formula, symmetry, case, measured, theory, remark, result
Al₃As₂Cs₆GaSe₆, "P2₁, monoclinic", -, -, r2SCAN+rVV10, -, mass density 4.25 g/cm3; energy above the lowest-energy combination of other phases 54 meV atom⁻¹; E_coh 3.47 eV/atom
Ba₂CsH₅I₂Na₂, "I4/mmm, tetragonal", -, -, r2SCAN, -, rigidity modulus 14 GPa; Young's modulus (Y) 35 GPa
In, "Cmcm, orthorhombic", -, "In (A6, I4/mmm): shear modulus = 3.68 GPa", r2SCAN+rVV10, -, rigidity modulus 11 GPa
C₆NTi₇, "Immm, orthorhombic", -, -, r2SCAN, -, B_0 269 GPa
Hf₅Sb₄, "P6₃/mcm, hexagonal", -, -, r2SCAN, -, net spin moment 0.00 μ_B/atom
Cs2PdTe2, Immm, -, -, DD-r2SCANH with spin-orbit coupling, -, offset of the lowest direct gap above the band gap computed with DD-r²SCANH 0.72 eV
S₂SeY₂, "Ibca, orthorhombic", -, -, r2SCAN+rVV10, -, formation energy per atom -2.33 eV/atom
Ga3BAs4, I-42m, -, -, r2SCAN, -, net spin moment 0.00 μ_B/atom
BiSbSm₂, "P6₃mc, hexagonal", spin-restricted, -, r2SCAN, -, mean atomic volume 32.5 Å³/atom
BiLiSeSr₂, "P2₁/m, monoclinic", -, -, r2SCAN, -, mean atomic volume 30.0 Å³/atom
MgN₆Ta₅(10-11), "P6₃/mmc, hexagonal", -, -, r2SCAN, -, surface energy γ 2.71 J/m²
Cr₃O₅Rb, "P2₁/m, monoclinic", -, -, r2SCAN, -, formation energy per atom -2.28 eV/atom
Mg₂₂O₂₇Ti₆, "Cmmm, orthorhombic", -, -, r2SCAN, -, formation energy per atom -2.86 eV/atom
AgAsLi₂S₄, "I-4, tetragonal", -, -, HSE06, -, calculated E_g (direct) 2.64 eV; calculated band gap with SOC 2.64 eV
Cu₁₁FeO₁₆RbSr₃, "Cm, monoclinic", -, -, HSE06, -, mean atomic volume 14.2 Å³/atom
CdCuGeO₄, "P4₁22, tetragonal", -, -, r2SCANh, -, mean atomic volume 11.4 Å³/atom
Cu₅LiNb₂S₈(110), "I-4m2, tetragonal", -, -, r2SCAN, -, surface energy γ 0.47 J/m²
B₁₆Bi₇Hf₁₂Rb, "P3m1, trigonal", -, -, r2SCAN+rVV10, -, mean atomic volume 16.7 Å³/atom
AgCa₂O₆Ta(001), "P2₁/m, monoclinic", -, -, r2SCAN, may be polar, surface energy γ 1.04 J/m²
BCScTa, "Cmcm, orthorhombic", -, -, r2SCAN, -, formation energy per atom -0.69 eV/atom
Sn3GeSe4, P21, no spin, -, r2SCAN+rVV10, -, formation energy per atom -0.41 eV/atom
Ge₂NaNi₂, "I-42m, tetragonal", -, -, r2SCAN, -, formation energy per atom -0.18 eV/atom
N₆NaZr₄, "Cmcm, orthorhombic", -, -, r2SCAN, -, net spin moment 0.00 μ_B/atom
AlGeH3CO3, R-3, -, -, r2SCAN+D4, -, mass density 2.68 g/cm3; energy above the lowest-energy combination of other phases 20 meV atom⁻¹